DFT results

- AgTe (space group Pbca), temperature: 600, bands: hse06, carriers: electrons, doping: 19: r2SCAN's bands fitted to HSE06's (with spin-orbit coupling) HSE06+SOC band gap of the bands used 0.95 eV
- Tl2CaSe2 (space group R-3m), temperature: 600, bands: hse06, carriers: electrons, doping: 19: r2SCAN's bands fitted to HSE06's (with spin-orbit coupling) HSE06+SOC band gap of the bands used 1.25 eV
- KAlSn5 (space group P1), temperature: 900, bands: hse06, carriers: holes, doping: 19: r2SCAN's bands fitted to HSE06's (with spin-orbit coupling) HSE06+SOC band gap of the bands used 0.76 eV
- CdSb2 (space group P21/c): r2SCAN's bands fitted to HSE06's (with spin-orbit coupling) HSE06+SOC band gap of the bands used 0.61 eV
- KAlSnSb2 (space group P3m1), temperature: 300, bands: hse06, carriers: electrons, doping: 19: r2SCAN's bands fitted to HSE06's (with spin-orbit coupling) HSE06+SOC band gap of the bands used 0.90 eV
- TlInSeS (space group R3m), temperature: 300, bands: hse06, carriers: electrons, doping: 19: r2SCAN's bands fitted to HSE06's (with spin-orbit coupling) HSE06+SOC band gap of the bands used 0.63 eV
- SrNiC2 (space group P41), temperature: 600, bands: hse06, carriers: electrons, doping: 19: r2SCAN's bands fitted to HSE06's (with spin-orbit coupling) HSE06+SOC band gap of the bands used 1.24 eV
- Ag2Ga2TeS3 (space group C2): r2SCAN's bands fitted to HSE06's (with spin-orbit coupling) HSE06+SOC band gap of the bands used 1.85 eV
- Ag3Sn2Ge3P6 (space group I-43m), temperature: 900, bands: hse06, carriers: electrons, doping: 19: r2SCAN's bands fitted to HSE06's (with spin-orbit coupling) HSE06+SOC band gap of the bands used 0.46 eV
- ordered Cd0.5Zn0.5Sb (space group Pca21), temperature: 600, bands: hse06, carriers: holes, doping: 19: r2SCAN's bands fitted to HSE06's (with spin-orbit coupling) HSE06+SOC band gap of the bands used 0.41 eV
- ordered SnSe0.2S0.8 (space group Cmc21), temperature: 600, bands: hse06, carriers: holes, doping: 19: r2SCAN's bands fitted to HSE06's (with spin-orbit coupling) HSE06+SOC band gap of the bands used 1.57 eV
- ordered Mg0.25Zn0.75Sb (space group P21), temperature: 900, bands: hse06, carriers: holes, doping: 19: r2SCAN's bands fitted to HSE06's (with spin-orbit coupling) HSE06+SOC band gap of the bands used 0.68 eV
- Sb2Te2S (space group R3m), temperature: 300, bands: hse06, carriers: holes, doping: 19: r2SCAN's bands fitted to HSE06's (with spin-orbit coupling) HSE06+SOC band gap of the bands used 0.50 eV
- ordered Mg0.75Cd0.25Sb2 (space group C222), temperature: 600, bands: hse06, carriers: electrons, doping: 19: r2SCAN's bands fitted to HSE06's (with spin-orbit coupling) HSE06+SOC band gap of the bands used 1.22 eV
- ordered SnAs1.5P0.5 (space group Cm), temperature: 900, bands: hse06, carriers: holes, doping: 19: r2SCAN's bands fitted to HSE06's (with spin-orbit coupling) HSE06+SOC band gap of the bands used 1.30 eV
- PbSn3Se4 (space group Pm), temperature: 900, bands: hse06, carriers: electrons, doping: 19: r2SCAN's bands fitted to HSE06's (with spin-orbit coupling) HSE06+SOC band gap of the bands used 0.83 eV